{"formula": "ordered Zn0.5Cd0.5S0.25Se0.75", "sg": "P-421m", "xc": "DFT-PBEsol", "strong-absorption onset (α = 10 μm⁻¹) [eV]": 2.561, "power reflection coefficient at 589 nm [%]": 24.40, "real refractive index (589 nm)": 2.918, "extinction coefficient at 589 nm": 0.297, "real refractive index (193 nm)": 1.963, "extinction coefficient at 193 nm": 1.825}
{"formula": "Cu2MoSe4", "sg": "I-42m", "case": "[100], [001] shear strain component = +3.6%", "xc": "hybrid DFT (HSE06)", "strong-absorption onset (α = 10 μm⁻¹) [eV]": 2.134, "power reflection coefficient at 589 nm [%]": 37.01, "real refractive index (589 nm)": 4.070, "extinction coefficient at 589 nm": 0.377, "real refractive index (193 nm)": 1.647, "extinction coefficient at 193 nm": 1.547}
{"formula": "CdSc2SnO6", "sg": "R3", "case": "+1% uniaxial strain along [0001], other dimensions held", "xc": "hybrid DFT (HSE06)", "strong-absorption onset (α = 10 μm⁻¹) [eV]": 5.235, "power reflection coefficient at 589 nm [%]": 11.25, "real refractive index (589 nm)": 2.009, "extinction coefficient at 589 nm": 0.000, "real refractive index (193 nm)": 2.631, "extinction coefficient at 193 nm": 0.548}
{"formula": "Ag3CuS2", "sg": "I41/a", "case": "-0.8% equibiaxial strain in (001)", "xc": "DFT (r2SCAN)", "strong-absorption onset (α = 10 μm⁻¹) [eV]": 2.072, "power reflection coefficient at 589 nm [%]": 34.68, "real refractive index (589 nm)": 3.786, "real refractive index (193 nm)": 1.771, "extinction coefficient at 193 nm": 1.704}